Calculations on Ni7Cu6Ge2 (space group #227) with DFT-PBE yield a total magnetic moment per atom of 0.00 μ_B/atom.
Calculations on NaBe3NiF9 (space group #188) with PBE+U yield a total magnetic moment per atom of 0.14 μ_B/atom.
Calculations on CaFeOS (space group #36) (-1.5% biaxial strain in the (001) plane) with DFT-PBE yield a total magnetic moment per atom of 0.00 μ_B/atom.
Calculations on FeCo2 (space group #187) (at 12 GPa) with DFT-PBEsol (remark: doubtful: a reported test of magnetic order or of stability may not show what is said of it) yield a total magnetic moment per atom of 0.56 μ_B/atom.
Calculations on Nd2NiO4 (space group Fmmm) (at 10 GPa) with DFT-PBEsol yield a total magnetic moment per atom of 0.00 μ_B/atom.
With DFT-PBEsol, we obtain for W2V2SeTe7 (space group #156) (on the lattice of W2Mo2SeTe7) a total magnetic moment per atom of 0.14 μ_B/atom.
Calculations on Fe2GaO4 (space group #74) with DFT-PBEsol yield a total magnetic moment per atom of 0.08 μ_B/atom. Experiment gives Fe2GaO4 (spinel, Fd-3m) a saturation moment per atom of 0.667 μB (slowly cooled).
With PBE+U, we obtain for Sr2Mn3CuO6 (space group #69) a total magnetic moment per atom of 0.83 μ_B/atom.
Calculations on a 2D sheet of CuCl2 (+0.5% biaxial strain in its plane) with DFT-PBEsol yield a total magnetic moment per atom of 0.00 μ_B/atom.
Calculations on SrV2C2 (space group #99) (spins alternating (110) planes) with DFT-PBE yield a total magnetic moment per atom of 0.00 μ_B/atom.
With DFT-HSE06, we obtain for FeN (space group #225) (on the lattice of VN) a total magnetic moment per atom of 2.28 μ_B/atom.
Calculations on a 2D sheet of VS2 with DFT (LDA) yield a total magnetic moment per atom of 0.00 μ_B/atom.
With DFT-PBEsol, we obtain for CaCu3Sn4O12 (space group Im-3) a total magnetic moment per atom of 0.15 μ_B/atom.
Calculations on FePt2Ni9 (space group #65) (+4.5% biaxial strain in the (001) plane) with DFT-PBEsol yield a total magnetic moment per atom of 0.81 μ_B/atom.
Calculations on hexagonal Gd2O3 (space group P-3m1) (-1% biaxial strain in the (0001) plane) with WC+U yield a total magnetic moment per atom of 2.80 μ_B/atom.
With DFT-PBE, we obtain for MnRu3 (space group #123) (on the lattice of MnFe3) a total magnetic moment per atom of 0.54 μ_B/atom.
Calculations on FePd2Ni3 (space group P4mm) with DFT-PBEsol yield a total magnetic moment per atom of 0.89 μ_B/atom.
Calculations on Sr2RuTiO6 (space group #123) (+1.6% biaxial strain in the (001) plane) with TPSS (remark: doubtful) yield a total magnetic moment per atom of 0.08 μ_B/atom.
Calculations on Mg3Co3B4O12 (space group R3) with DFT-r2SCAN yield a total magnetic moment per atom of 0.14 μ_B/atom.
With DFT-PBE, we obtain for orthorhombic GdScO3 (+3% uniaxial strain along [100], other dimensions held) a total magnetic moment per atom of 1.40 μ_B/atom.
Calculations on FeNiB2 (space group #38) (+2% uniaxial strain along [010], other dimensions held) with vdW-DF-C09 yield a total magnetic moment per atom of 0.24 μ_B/atom.
Calculations on TaWCrN3 (space group #156) with DFT-r2SCAN yield a total magnetic moment per atom of 0.35 μ_B/atom.
Calculations on BaFe2TiO6 (space group #123) with DFT-PBEsol (remark: doubtful) yield a total magnetic moment per atom of 0.49 μ_B/atom.
Calculations on CrMoN2 (space group #166) (on the lattice of TiMoN2) with DFT-PBE yield a total magnetic moment per atom of 0.68 μ_B/atom.
With vdW-DF-cx, we obtain for CrVTe4 (space group #10) (+3.6% shear strain between [010] and [001]) a total magnetic moment per atom of 0.61 μ_B/atom.
Calculations on CaMn2As2 (space group #164) (+1% biaxial strain in the (0001) plane) with rSCAN yield a total magnetic moment per atom of 0.00 μ_B/atom.
With DFT-PBEsol, we obtain for Mo3Ru3Co (space group R3m) (+3% biaxial strain in the (0001) plane, other dimensions held) a total magnetic moment per atom of 0.15 μ_B/atom.
Calculations on ReTe2 (space group P-3m1) with DFT (LDA) yield a total magnetic moment per atom of 0.31 μ_B/atom.
Calculations on FeZnTe2 (space group P-4m2) (+3.6% uniaxial strain along [110]) with DFT-PBE yield a total magnetic moment per atom of 0.00 μ_B/atom.
Calculations on MnFeCr4S8 (space group F-43m) with HSE03 (remark: not the ground state) yield a total magnetic moment per atom of 1.50 μ_B/atom.
Calculations on VWSe2Te2 (space group P-6m2) (on the lattice of TaWSe2Te2) with DFT (LDA) yield a total magnetic moment per atom of 0.11 μ_B/atom.
With LDA (VWN), we obtain for C14 TiMn2 (+2.4% biaxial strain in the (0001) plane) a total magnetic moment per atom of 0.00 μ_B/atom.